Calculated properties

When interstitial Co in fluorite-type CoSi2 in Fm-3m is calculated with r2SCAN, the binding energy of a single interstitial Co atom is 0.48 eV, the lattice volume expansion due to a single cobalt interstitial is 3.3 Å3 and the change in total magnetic moment of the cell on adding one Co atom is 0.00 Bohr magnetons.
We ran r2SCAN+rVV10 on CaAl2Si2-type BaMg2As2 in P-3m1 and found that its formation energy E_f of the most favorable swap defect between two different elements is 3.32 eV.